Calculated properties

PBE predicts that GaSc2AlB2N6 in Cm has a largest normal-mode wavenumber at the simulation cell's Brillouin-zone center of 1066 cm^-1.
GFN1-xTB (tight binding) predicts that CuAgCl2 in P-4m2 has a largest normal-mode wavenumber at the simulation cell's Brillouin-zone center of 249.6 cm^-1.
LDA gives α-CsCl in Pm-3m a largest normal-mode wavenumber at the simulation cell's Brillouin-zone center of 131.4 cm^-1.
PBE predicts that SnPb3Se4 in Pm-3m has a largest normal-mode wavenumber at the simulation cell's Brillouin-zone center of 84.82 cm^-1.
PET-OMat-S (machine-learned potential) gives Ga2PAs in P3m1 a largest normal-mode wavenumber at the simulation cell's Brillouin-zone center of 340.7 cm^-1.
PET-OMat-S (machine-learned potential) gives SnBiSbTe4 in P2 a largest normal-mode wavenumber at the simulation cell's Brillouin-zone center of 145.2 cm^-1.
MACE-MPA-0 (machine-learned potential) predicts that ZrTaC2 in P4/mmm has a largest normal-mode wavenumber at the simulation cell's Brillouin-zone center of 634.4 cm^-1 and an alloy formation enthalpy from the Fm-3m parent compounds TaC and ZrC of -21.02 meV per atom.
LDA gives SnSiGeO6 in P2 a largest normal-mode wavenumber at the simulation cell's Brillouin-zone center of 1123 cm^-1.
PBE predicts that In4AsP3 in P-43m has a largest normal-mode wavenumber at the simulation cell's Brillouin-zone center of 296.7 cm^-1 and an alloy formation enthalpy from the F-43m parent compounds InP and InAs of 5.574 meV per atom.
PET-OMAD-S (machine-learned potential) predicts that Mg3Cu3Ag2 in C222 has a largest normal-mode wavenumber at the simulation cell's Brillouin-zone center of 322.9 cm^-1 and an alloy formation enthalpy from the C222 parent compounds Mg3Cu5 and Mg3Ag5 of 25.59 meV per atom.
PET-OMAD-S (machine-learned potential) gives SnSiC2 in P-4m2 a largest normal-mode wavenumber at the simulation cell's Brillouin-zone center of 716.0 cm^-1 and an alloy formation enthalpy from the F-43m parent compounds SiC and SnC of 106.5 meV per atom.
PET-MAD-S 1.6 (machine-learned potential) gives reidite (ZrSiO4) in I41/a a largest normal-mode wavenumber at the simulation cell's Brillouin-zone center of 869.9 cm^-1.
MACE-MPA-0 (machine-learned potential) gives Rb2KCrF6 in Fm-3m a largest normal-mode wavenumber at the simulation cell's Brillouin-zone center of 502.8 cm^-1.
MACE-MPA-0 (machine-learned potential) gives BaSrTi2O6 in R3m a largest normal-mode wavenumber at the simulation cell's Brillouin-zone center of 789.6 cm^-1.
LDA predicts that cubic SrF2 has a largest normal-mode wavenumber at the simulation cell's Brillouin-zone center of 372.8 cm^-1.
PET-OMAD-S (machine-learned potential) gives ZnCd3Se4 in P-43m a largest normal-mode wavenumber at the simulation cell's Brillouin-zone center of 194.6 cm^-1 and an alloy formation enthalpy from the F-43m parent compounds CdSe and ZnSe of 7.345 meV per atom.
PBE+D3(BJ) predicts that InGa3Sb3As in Amm2 has a largest normal-mode wavenumber at the simulation cell's Brillouin-zone center of 233.0 cm^-1.
MACE-MPA-0 (machine-learned potential) predicts that TiRuNb2O8 in C222 has a largest normal-mode wavenumber at the simulation cell's Brillouin-zone center of 633.5 cm^-1.
PET-OMat-S (machine-learned potential) gives Ge2BiSb3Te4Se4 in Cm a largest normal-mode wavenumber at the simulation cell's Brillouin-zone center of 201.3 cm^-1.
PBEsol gives TlGaSe2 in I4/mcm a largest normal-mode wavenumber at the simulation cell's Brillouin-zone center of 268.1 cm^-1.
SevenNet-0 (machine-learned potential) gives chalcopyrite AgInSe2 in I-42d a largest normal-mode wavenumber at the simulation cell's Brillouin-zone center of 185.8 cm^-1.
PBEsol+D3(BJ) gives zinc-blende GaP in F-43m a largest normal-mode wavenumber at the simulation cell's Brillouin-zone center of 376.3 cm^-1.
MACE-MPA-0 (machine-learned potential) predicts that BaSrTiPbO6 in Cm has a largest normal-mode wavenumber at the simulation cell's Brillouin-zone center of 688.5 cm^-1 and an alloy formation enthalpy from the Imm2 parent compounds BaSrPb2O6 and BaSrTi2O6 of 31.36 meV per atom.
PET-OMAD-S (machine-learned potential) predicts that Ca4SiI4 in P-43m has a largest normal-mode wavenumber at the simulation cell's Brillouin-zone center of 233.2 cm^-1.
PET-MAD-S 1.6 (machine-learned potential) gives Si2GeC in P-4m2 a largest normal-mode wavenumber at the simulation cell's Brillouin-zone center of 650.7 cm^-1.
MACE-MPA-0 (machine-learned potential) gives Hf4Sc2FeSb2 in Amm2 a largest normal-mode wavenumber at the simulation cell's Brillouin-zone center of 204.6 cm^-1 and an alloy formation enthalpy from the P-62m parent compounds Sc6FeSb2 and Hf6FeSb2 of 79.01 meV per atom.
PET-OMAD-S (machine-learned potential) predicts that Te2MoO9 in P-3m1 has a largest normal-mode wavenumber at the simulation cell's Brillouin-zone center of 913.8 cm^-1.
GFN1-xTB (tight binding) predicts that In5B2AlP8 in Pm has a largest normal-mode wavenumber at the simulation cell's Brillouin-zone center of 598.3 cm^-1.
GFN1-xTB (tight binding) gives Sn3Si in Imm2 a largest normal-mode wavenumber at the simulation cell's Brillouin-zone center of 356.2 cm^-1 and a mixing energy relative to Si and Sn in the P63/mmc structure of 48.20 meV per atom.
PBEsol gives AgBF4 in Cmcm a largest normal-mode wavenumber at the simulation cell's Brillouin-zone center of 1049 cm^-1.
PBEsol+D3 gives zinc-blende AlP in F-43m a largest normal-mode wavenumber at the simulation cell's Brillouin-zone center of 448.9 cm^-1.
PBE predicts that Ba2ZrTiO6 in P4mm has a largest normal-mode wavenumber at the simulation cell's Brillouin-zone center of 725.1 cm^-1.